Simulation summary

fluorinated anatase TiO2(001), with 4.7 terminal F per nm², band of the Ti-F stretch of F bonded to Ti (6 modes per cell), slab model with a cell area of 1.3 nm² by r2SCAN+rVV10 (remark: such values missed their lab check in r2SCAN+rVV10; the real surface's full reconstruction is left out) → intensity-weighted mean harmonic frequency 813 1/cm
gaseous Si(OSiH3), name: (siloxo)silicon by ωB97M-V//ωB97X-D3(BJ) → Si 3p weight in the hole orbital created by vertical ionization 91 %, O 2p weight in the hole orbital created by vertical ionization 7 %, r_rms (ionized orbital, vertical ionization) 1.7 angstrom
3R-MoS2, fluorine substituting for sulfur (F_S), Wyckoff 3a site, 3-fold coordinated by Mo, mean neighbour distance 2.40 Å by r2SCAN+rVV10 → fluorine Bader net charge at a total defect charge of +1 -0.70 e, fluorine Bader net charge at a total defect charge of 0 -0.72 e
β-Ga2O3 (C2/m), native oxygen interstitial (O_i), charge state +1, total spin 1/2, approximate point group C1 by HSE06 hybrid DFT → N↑ − N↓ summed over all Ga atoms -0.01 electrons, N↑ − N↓ summed over all O atoms 1.00 electrons
Li/h-BN free-standing monolayer with a pentagon-heptagon grain boundary, tilt angle 21.8°, homoelemental N-N bonds (one Li atom) by r2SCAN+rVV10 (remark: this method missed its lab check) → binding energy at the most stable site, relative to the free atom (positive = bound) 1.07 eV, energy at the penetration transition state, referenced to the free atom 1.14 eV, energy relative to bulk Li at its deepest site 0.55 eV, E_f of the penetration transition state (μ_Li = bulk Li) 2.76 eV, energy at the global minimum site vs. adatom on the pristine sheet -0.92 eV, saddle-point energy for permeation through the sheet, relative to an adatom on the pristine sheet 1.29 eV
SiMe4 adsorbed on chlorinated monoclinic HfO2(-111), with 2.3 terminal Cl and 6.9 bridging Cl per nm², molecularly adsorbed at 0.76 per nm² by HSE06-D3//r2SCAN+rVV10 (remark: not checked against measurements) → electronic adsorption energy ΔE_ads, exothermic negative -0.48 eV
gas-phase fragmentation of the Ir(CO)2(NO)⁻ anion to Ir(CO)(NO)⁻ and neutral CO by ωB97M-V//ωB97X-D3(BJ) (remark: not checked against measurements; spin-contaminated) → reaction energy for dissociation at 0 K 2.22 eV
a-InGaZnO (In:Ga:Zn = 10:1:1), O atom (bonded to 4 In; 3.56 Å from the defect) at an O vacancy holding one H (charge +1; as H on metal; the missing O was bonded to 4 In; nearest metals In at 2.2 Å, In at 2.2 Å, In at 2.5 Å, In at 3.1 Å and Zn at 3.4 Å) by HSE06 on r2SCAN geometries (remark: such values missed their lab check; a learned potential made the glass; the sign means little, as η is near 1) → C_Q(¹⁷O) 2.26 MHz